First-principles data

Task: estimate the r²SCAN result for orthorhombic SrTaNbO4 in Pmc21.
Answer: net magnetization 0.00 Bohr magnetons per atom

Q: What does Boltzmann equation in PET-MAD, on a structure that the potential relaxed and DFT didn't give for tetragonal ZnAl2SiAs4 in I-42m (temperature: 300)?
A: The MLIP-BTE fraction of phonon thermal conductivity arising from intermode tunneling at room temperature is 0.29 %, the τ_4ph⁻¹/τ_tot⁻¹ for heat-carrying phonons at room temperature (machine-learned potential, Boltzmann equation) is 10.6 %, the mean free path above which phonons carry half of the heat at room temperature (Boltzmann transport, machine-learned potential) is 311.1 nm, the κL along a at room temperature (MLIP, BTE) is 32.98 W m⁻¹ K⁻¹, the bb component of the lattice thermal conductivity tensor at room temperature (BTE with MLIP force constants) is 32.98 W m⁻¹ K⁻¹ and the lattice contribution to the c-axis thermal conductivity at room temperature from Boltzmann transport theory with a machine learning potential (MLP) is 31.88 W m⁻¹ K⁻¹.